First-principles data

r2SCAN+rVV10 predicts that layered hexagonal ZnO doped with 25 cat% Be, held flat (lattice-matched in plane to wurtzite (0001), biaxially strained by +3%, one SQS supercell (Zn$_{36}$Be$_{12}$O$_{48}$)) (remark: not checked against measurements) has an energy relative to the wurtzite film of 156.3 meV per formula unit.